We ran transition-state theory with Eckart tunneling on PW6B95-D3(BJ)//ωB97X-D3(BJ) on the gas-phase reaction SiF2(OH)2 + H2O → SiF(OH)3 + HF (remark: the same calculation in ωB97M-V missed its lab check on rates) and found that its log10 of the high-pressure-limit rate constant (cm³ molecule⁻¹ s⁻¹) at 100 °C is -27.2, its log10 of the high-pressure-limit rate constant (cm³ molecule⁻¹ s⁻¹) at 200 °C is -24.6, its log10 of the high-pressure-limit rate constant (cm³ molecule⁻¹ s⁻¹) at 300 °C is -22.8 and its log10 of the high-pressure-limit rate constant (cm³ molecule⁻¹ s⁻¹) at 400 °C is -21.6.
We ran HISS on a Ga dangling bond with three N back-bonds plus an added O atom near the interface between Al2SiO5 and GaN(0001) (0.8 Å inside GaN from interface 1, Al2SiO5/GaN on the (0001) Ga face) (remark: one site in one model; shallow levels aren't counted; a lower structure may be missing; the passivant also bonds to other atoms; includes a wider rearrangement of the stack) and found that its most stable defect charge state with the Fermi energy at the valence-band maximum of GaN is 1 e and its thermodynamically stable charge state at EF = E_CBM in GaN is -1 e.
We ran RPBE//rev-vdW-DF2 on adsorbed Ta(CH3O)5(NH2) on ε-TaN(10-11) (N termination) (remark: the same calculation in rev-vdW-DF2 missed its lab check; some starts fell apart, so it may be short-lived) and found that its formation energy (reference states: Ta(s), CH4(g), H2O(g), NH3(g), H2(g)) is 2.09 eV.
We ran PBEsol on CoSi (P213) (B20 structure, in tension along [111], other stresses relaxed) and found that its true stress at 15% tensile strain is 29.1 GPa, its true stress at 17.5% tensile strain is 30.9 GPa, its true stress at 20% tensile strain is 32.0 GPa, its true stress at 22.5% tensile strain is 32.7 GPa, its true stress at 25% tensile strain is 32.8 GPa and its true stress at 27.5% tensile strain is 32.8 GPa.
We ran r2SCAN on the H–Mg complex (H_i–Mg_C) in cubic diamond (carbon) (charge -1, Cs symmetry, atom: the defect's H, with 1 C and 1 Mg as neighbours) (remark: may depend on the cell's size and k-points) and found that its Einstein frequency along the stiffest axis (all other atoms fixed) is 3799 cm-1, its single-atom vibrational frequency along the axis of intermediate stiffness with all other atoms frozen is 948 cm-1 and its lowest principal Einstein frequency of the atom with the rest of the lattice held fixed is 904 cm-1.
When Ca on Hf's site next to interstitial Cu in monoclinic HfO2 (P21/c) (charge +2, spin 1/2, about C1 symmetry, nucleus: O with 3 Hf at 2.12 to 2.16 Å and 1 O at 2.30 Å, 2.3 Å from the atom with the most spin) is calculated with HSE06, the p-orbital spin population in the atom's PAW sphere is 0.364 electrons.
We ran HSE06 on a Si atom (bonded to 3 O at 1.61 to 1.65 Å and 1 Si at 2.43 Å; 1.3 Å from the defect's centre; 5.3 Å into the amorphous SiO2 from the other interface) at an O vacancy (charge 0; 5.2 Å into the amorphous SiO2 from the interface) in a stack of SiO2/Si3N4 stack (remark: one small model of the interface) and found that its IAO atomic charge of silicon in the electronic ground state is 1.39 e.
We ran PBE0-D3(BJ)/SMD//B3LYP-D4 on the aqueous cleavage of the Si-O bond of Si(OH)-O at a corner of the cube Si8O12, whose other corners bear H (a cluster model of SiO2) by HF2⁻ (extra explicit waters: 3, etchant: 1 M, mechanism: associative) (remark: this method missed its lab check) and found that its activation free energy at 25 °C (largest rise from the reactants or any earlier minimum) is 59.7 kJ/mol.
We ran harmonic transition-state theory on RPBE//rev-vdW-DF2 on the reaction Ti(N(CH3)2)2Cl2* → Ti(N(CH3)2)Cl2* + N(CH3)2* on Si-terminated C54-TiSi2(111) precovered with 7.3 CH3 per nm² (1.36 nm² cell) (remark: the layer has a lower arrangement that the search missed; the surface itself rearranges; counts from the reactant's rearranged layer; the top may be too high, as its layer is in a higher form than the reactant's; may include a further rebuilding of the surface; a lower path, on which other bonds change too, may exist; may be too fast, as any rise to the separated fragments isn't counted) and found that its decadic logarithm of the reactive sticking coefficient at 300 °C in the absence of blocking by the layer is -63.1.
When a WSe2 multilayer of 6 layers in AbA CaC AbA CaC AbA BcB order (atomic planes listed from the bottom, A/B/C for anions and a/b/c for cations) is calculated with r2SCAN+rVV10 (remark: not checked against measurements), the change in average atomic-site electrostatic potential from layer 4 to layer 5 (numbered from the bottom up) is -48.6 mV, the areal density of electrons transferred upward from layer 4 to layer 5 is 1.49 ×10¹² cm⁻², the change in average atomic-site electrostatic potential from layer 5 to layer 6 (numbered from the bottom up) is -54.9 mV and the areal density of electrons transferred upward from layer 5 to layer 6 is 1.50 ×10¹² cm⁻².
When gaseous TiCl3(OtBu) (name: (tert-butoxo)trichlorotitanium) is calculated with binary-encounter-Bethe (BEB) theory on Hartree-Fock orbitals with an ωB97M-V threshold (remark: not checked against measurements), the total electron-impact ionization cross section at 12 eV is 0.222 Å² and the total electron-impact ionization cross section at 15 eV is 1.86 Å².
When the reaction Si-O + H2 → Si-H + H-O of one molecule with one Si-O bond in low-density amorphous form of SiO2 (site selected as typical, Si–O distance 1.62 Å, first shell of 4 O for the attacked Si and 2 Si for the leaving O, Si–O–Si = 129°) is calculated with PBE0-D3(BJ) on r2SCAN+rVV10 geometries (remark: not checked against measurements; the glass is a bond-switching model), the ΔE(free molecule + empty glass → pre-reaction complex) is -0.12 eV.
When an O atom (bonded to 4 Zn; 3.03 Å from the defect) at an O vacancy with one H 2.2 Å away (charge -1; as H on metal; the missing O was bonded to 4 Zn; the metals nearest to the vacant site are Zn at 1.6 Å, Zn at 1.6 Å, Zn at 1.9 Å, Zn at 2.3 Å and Zn at 3.4 Å) in indium zinc oxide (amorphous, 1 In per 5 Zn) is calculated with r2SCAN (remark: such values missed their lab check; a learned potential made the glass; it may ionize in a larger cell; metals trap two of the electrons, and in HSE06 such forms are almost never as stable as charge +1), the ¹⁷O C_Q is -3.29 MHz and the asymmetry ηQ of the quadrupole coupling tensor is 0.52.
We ran r2SCAN+rVV10//rev-vdW-DF2 on the reaction SiCl4* → SiCl3* + Cl* on Si-terminated PtSi(011) (axes b < a < c) precovered with 3.8 CH3 per nm² (A = 1.58 nm²) (remark: the same calculation in rev-vdW-DF2 missed its lab check on clean surfaces' barriers; the saddle is mainly another motion than the bond's breaking) and found that its activation energy from the adsorbed reactant is 0.46 eV and its energy of the activated complex relative to the reactant in the gas phase is -0.02 eV.
We ran harmonic transition-state theory on r2SCAN+rVV10//rev-vdW-DF2 on the reaction Cu(dmap)2* → Cu(CH3N(CH2)CH2CH(CH3)O)(dmap)* + H* on Al/Cu-terminated θ-CuAl2(101) (dmap: 1-dimethylamino-2-propoxide) (remark: the same calculation in rev-vdW-DF2 missed its lab check on barriers; a bond is so stretched that an adsorbate may be little more than its pieces; it probably has a faster way to split) and found that its log10 kf(200 °C) in s⁻¹ is -8.0, its log10 kf(300 °C) in s⁻¹ is -4.5 and its log10 kf(400 °C) in s⁻¹ is -2.0.
We ran rev-vdW-DF2 on CHF3 adsorbed on bare Ni(111) (coverage 1.20 per nm², intact) (remark: the same calculation in r2SCAN+rVV10 missed its lab check) and found that its energy of adsorption, negative when adsorption is favorable is -0.17 eV.
We ran PBEsol on a single Ni adatom on 1.5% biaxially tensile-strained Ti(0001) (remark: not checked against measurements; the adatom is metastable, as it's lower once it enters or rearranges the surface) and found that its activation energy for adatom hopping along the easiest direction is 0.185 eV.
We ran r2SCAN on an O vacancy holding one H (charge 0; as H on metal; the missing O was bonded to 1 In, 2 Ga and 1 Zn; nearest metals Ga at 1.8 Å, Zn at 2.1 Å, In at 2.3 Å, Ga at 2.4 Å and In at 3.3 Å) in glassy InGaZnO4 (remark: not checked against measurements; a learned potential made the glass; it may ionize in a larger cell; this form is never the stable one in HSE06) and found that its rms width of the whole ESR spectrum from In, Ga and H hyperfine coupling is 333.4 mT, its standard deviation σ of the entire In, Ga and H hyperfine pattern in ESR after removing the nucleus with the largest contribution is 22.5 mT and its fractional spin participation ratio in a supercell of approximately 170 atoms is 0.061.
When the reaction cyclo[CH2CH2CHCHCH]* → CpH* + H* on Al-terminated D023-ZrAl3(110) is calculated with rev-vdW-DF2 (remark: this method missed its lab check), the activation energy from the adsorbed reactant is 1.15 eV.
We ran rev-vdW-DF2//r2SCAN+rVV10 on the etch step (*Si)SiH3 + *Ge-H → *Si-*Ge + SiH4(g) (SiH4 leaving, with a neighbour's H; once the site has reacted with 2 H2) on (100) surface of Si0.5Ge0.5 in the 2×1 reconstruction with one H at each end of every dimer (at the Si initially coordinated to three H (1.48, 1.49, 1.49 Å) and one Si (2.35 Å), cleavage of its 2.35 Å bond, 1.22 nm² surface cell) (remark: r2SCAN+rVV10 missed its lab check on desorption; a better way to the gas may need less; may include the relief of strain in an etched pit; one random arrangement of the alloy) and found that its desorption energy of the gas-phase product is -0.03 eV.
We ran harmonic transition-state theory on rev-vdW-DF2 on the surface reaction Al(N(CH3)2)3Cl(ads) → Al(N(CH3)2)3(ads) + Cl(ads) on RuAl(110) with mixed Al/Ru termination (remark: this method missed its lab check on barriers) and found that its log10 kf(200 °C) in s⁻¹ is 8.3, its log10 kf(300 °C) in s⁻¹ is 9.2, its log10 kf(400 °C) in s⁻¹ is 9.9 and its log10 of the site-normalized backward rate constant in s⁻¹ at unit coverages, 300 °C is 5.6.
We ran LAK with a full core hole on r2SCAN geometries on an O atom (neighbours Ga at 1.86 Å (which has 4 O), Ga at 1.90 Å (5 O), Ga at 2.13 Å (5 O), Zn at 2.15 Å (3 O); 3.45 Å from the defect) at an O vacancy (charge 0; the missing O was bonded to 2 Ga and 1 Zn; nearest metals Zn at 1.6 Å, Ga at 1.7 Å, Ga at 1.7 Å, Ga at 3.2 Å and Ga at 3.7 Å) in gallium zinc oxide (amorphous, 5 Ga per 1 Zn) (remark: such values missed their lab check; a learned potential made the glass) and found that its O K-edge XANES onset shift (same atom, with defect minus without) is -0.23 eV and its O K-edge XAS spectral centroid relative to that of the same atom in the absence of the defect is 0.05 eV.
We ran DD-PBE0 on HSE06 geometries on Sc on Si's site next to Sc on Si's site in 4H-SiC (P63mc) (4H polytype, charge -1, spin 1/2, on the quasi-cubic site of Si and the quasi-cubic site of Si, about C1 symmetry, nucleus: Sc with 4 C at 2.09 to 2.13 Å, part of the defect, 2.12 Å from the atom with the most spin) (remark: transition-metal guests' couplings missed their lab check) and found that its Fermi contact hyperfine coupling of ⁴⁵Sc is 10.6 MHz and its anisotropic hyperfine constant b of ⁴⁵Sc (A∥ = a + 2b) is 13.0 MHz.
When the reaction Hf(CH3)2Cp2* → Hf(CH2)(CH3)Cp2* + H* on Si-terminated HfSi(210) (axes b < c < a) is calculated with rev-vdW-DF2 (remark: this method missed its lab check), the activation energy from the adsorbed reactant is 0.97 eV and the energy of the activated complex relative to the reactant in the gas phase is -0.31 eV.
When an O atom (bonded to 4 In and 1 Zn; 3.19 Å from the defect) at an O vacancy holding one H (charge +1; as H on metal; the missing O was bonded to 4 In; nearest metals In at 2.1 Å, In at 2.2 Å, In at 2.3 Å, In at 2.8 Å and In at 3.8 Å) in a-InGaZnO (In:Ga:Zn = 4:1:1) is calculated with r2SCAN (remark: such values missed their lab check; a learned potential made the glass; the sign means little, as η is near 1), the ¹⁷O C_Q is -1.03 MHz and the asymmetry ηQ of the quadrupole coupling tensor is 0.95.
We ran B3LYP-D4/C-PCM on the first intermediate (INT1) of the HF2⁻-induced Si-Si bond cleavage in SiF3-Si(OH)3 (silicon cluster model) in water (3 further explicit waters, etchant at 1 mol/L, associative path; at this point: adduct) and found that its Si–Si(leaving group) distance is 2.342 Å.
We ran r2SCAN on a Pd interstitial (Pd_i) in ordered Mg0.125Zn0.875Se (F-43m) (ordered alloy) and found that its minimum Pd–Zn interatomic distance in charge state +2 is 2.68 Å and its minimum Pd–Zn interatomic distance in charge state 0 is 2.48 Å.
When the reaction H(surface) + HBr(g) → Br(surface) + H2(g) on Ge(100)-(2×1), with one H on each dimer atom, after replacing 0.8 H per nm² by Br (1.28 nm² cell) is calculated with rev-vdW-DF2//r2SCAN+rVV10 (remark: r2SCAN+rVV10 missed its lab check on metals), the mean energy of reaction for building up this coverage from zero is -0.92 eV.
When Al-doped Σ11 (113)[1-10] symmetric tilt grain boundary in fcc Au (lowest-energy interstitial site, one solute atom per 0.71 nm²) is calculated with r2SCAN (remark: this method missed its lab check), the energy change on moving the solute from a substitutional site in bulk Au to the segregation site is 0.56 eV.
When the vacancy–Te complex (v_Al–Te_As) in B3 aluminum arsenide (lowest-energy configuration for each charge state) is calculated with r2SCAN (remark: not checked against measurements), the (-1/-2) thermodynamic transition level above the valence band edge is 0.90 eV, the ∂(ε(-1/-2) − E_VBM)/∂P is -6 meV/GPa and the d(EC − ET)/dp, -1/-2 level is -14 meV/GPa.
We ran collision-limit rate theory on ωB97M-V//ωB97X-D3(BJ) on the gas-phase reaction Al(CH3CH(CH3)O)(CH3)2 + Si(OH)2(OSiH3)2 → Al(OSi(OH)(OSiH3)2)(CH3)2 + CH3CH(CH3)OH (second reactant: a molecular model of a geminal silanol; surface modeled: silica) (remark: not checked against measurements; no saddle was found, and the real rate may be far lower; the pair has a much lower bound form, so the molecule may stay on the site instead; the new group bends back onto the metal, which a surface may not allow) and found that its upper bound on log10(k∞/cm³ molecule⁻¹ s⁻¹) at 100 °C is -9.6, its upper bound on log10(k∞/cm³ molecule⁻¹ s⁻¹) at 200 °C is -9.5, its upper bound on log10(k∞/cm³ molecule⁻¹ s⁻¹) at 300 °C is -9.5 and its upper bound on log10(k∞/cm³ molecule⁻¹ s⁻¹) at 400 °C is -9.5.
We ran transition-state theory with Eckart tunneling on ωB97M-V//ωB97X-D3(BJ) on the gas-phase ligand exchange Al(C2H5)(CH3)Cl + Zn(C2H5)2 → Al(C2H5)2Cl + Zn(C2H5)(CH3) (remark: not checked against measurements; overstated, as the saddle lies below the reactants) and found that its log10 of the high-pressure-limit rate constant (cm³ molecule⁻¹ s⁻¹) at 100 °C is -9.8, its log10 of the high-pressure-limit rate constant (cm³ molecule⁻¹ s⁻¹) at 200 °C is -10.6, its log10 of the high-pressure-limit rate constant (cm³ molecule⁻¹ s⁻¹) at 300 °C is -11.5 and its log10 of the high-pressure-limit rate constant (cm³ molecule⁻¹ s⁻¹) at 400 °C is -12.1.